First-principles data

Formula, Space group, Case, Functional, Remark, Result
HfNb3CN2, Imm2, -, r²SCAN, -, computed band gap 0.00 eV
Na3As-type sodium phosphide, -, -, HSE06@PBE, -, computed lowest direct band-gap energy E_dir 1.113 eV
orthorhombic Ba4H4SeTe, "Cmmm, orthorhombic", -, HSE06, doubtful: it includes the strain energy of another functional's geometry, ΔH_mix relative to Ba2TeH2 (I4/mmm) and Ba2SeH2 (I4/mmm) 10.25 meV/atom
hexagonal LuNaO2, "P6_3/mmc, hexagonal", -, HLE17, -, computed band gap 5.44 eV
hexagonal HfPV, "P-62m, hexagonal", -, PBEsol, -, electronic DOS in a window of about ±0.2 eV centered on the Fermi energy 0.945 states/eV per atom; spin polarization near the Fermi level -22.87 %; polycrystalline shear modulus in the Voigt-Reuss-Hill approximation 106.9 GPa; Young's modulus (Voigt–Reuss–Hill average) 269.0 GPa; elastic modulus C11 319.5 GPa; elastic modulus C12 131.5 GPa
tetragonal Cd2CuGaSe4, "I-4, tetragonal", ε_biax = -1.2% in the (110) plane, DD-r2SCANH, -, computed lowest direct band-gap energy E_dir 1.262 eV
tetragonal HfNNb2, "P4/nmm, tetragonal", "(001) plane strained biaxially by +3%, remaining dimensions unchanged", r2SCAN+SOC, -, E_strain 35.25 meV/atom; average in-plane stress (tensile positive) 11.49 GPa
orthorhombic Ge2N2O, "Cmc2_1, orthorhombic", ε_biax = +1.6% in the (001) plane, HSE06, -, computed band gap 4.30 eV
orthorhombic CrIr6Mo2Zn3, "Cmmm, orthorhombic", -, PBEsol, without LO-TO splitting, maximum zone-center phonon frequency (no LO-TO splitting) 255 cm^-1
rhombohedral LiRhSe2, "R3m, rhombohedral", -, TASK, -, computed band gap 1.20 eV
Sn2Se5, C2/m, -, HSE06, -, mass density 4.869 g/cm³; ⟨dNN⟩ 2.557 angstrom; lattice parameter along the a axis 13.83 angstrom; lattice constant b 3.893 angstrom; cell parameter along the c axis 9.183 angstrom; lattice angle β of the conventional cell 119.3 deg
Ca3As2P, P-62m, -, PBEsol, -, formation energy -1.11 eV per atom
tetragonal CuInNSc2, "P4/mmm, tetragonal", -, MACE-MPA-0 (machine-learned potential), -, formation energy -0.74 eV per atom
hexagonal C2GeMgMo4, "P-6m2, hexagonal", -, PBEsol, -, elastic modulus C33 288.3 GPa; elastic modulus C44 114.2 GPa; isotropic Poisson ratio (VRH) 0.248; longitudinal wave speed cL in a polycrystal 6.431 km s⁻¹; transverse sound velocity vt of the polycrystalline aggregate 3.723 km s⁻¹; θD^el 515.6 K
orthorhombic Cs2O2Zn, "Ibam, orthorhombic", -, LDA (VWN), -, computed band gap 1.83 eV
orthorhombic AlAsInSb, "Pmm2, orthorhombic", [010] axis strained uniaxially by +1.2%, HISS+SOC, -, computed lowest direct band-gap energy E_dir 1.076 eV; E_strain 1.136 meV/atom; uniaxial stress (tension positive) 1.070 GPa
Ta2PtPd, Amm2, -, BEEF-vdW, -, computed band gap 0.00 eV
Mg3PBr3, Pm, -, r²SCAN, -, cell volume per atom 29.9 Å3/atom
orthorhombic BGe, "Iba2, orthorhombic", lattice parameters set to GeC values, HSE06, -, electronic DOS in a window of about ±0.2 eV centered on the Fermi energy 0.220 states/eV per atom
orthorhombic BPt2, "Pnnm, orthorhombic", -, PBEsol, -, longitudinal wave speed cL in a polycrystal 4.416 km s⁻¹; transverse sound velocity vt of the polycrystalline aggregate 1.893 km s⁻¹; θD^el 271.8 K
triclinic H4In3S4Tl, "P1, triclinic", -, HSE06+D3(BJ), -, conduction-band effective mass 0.32 m₀
orthorhombic Ba6Cd2In3Na, "Immm, orthorhombic", ε_biax = +1% in the (010) plane, HSE06, -, electronic DOS in a window of about ±0.4 eV centered on the Fermi energy 0.716 states/eV per atom; E_strain 0.891 meV/atom; average in-plane stress (tensile positive) 0.292 GPa
Fe3GeAl2, P4/mmm, -, PET-OMat-S (machine-learned potential), -, cell volume per atom 11.9 Å3/atom
orthorhombic Cd2HgSTe2, "Imm2, orthorhombic", -, r²SCAN, without LO-TO splitting, maximum zone-center phonon frequency (no LO-TO splitting) 233 cm^-1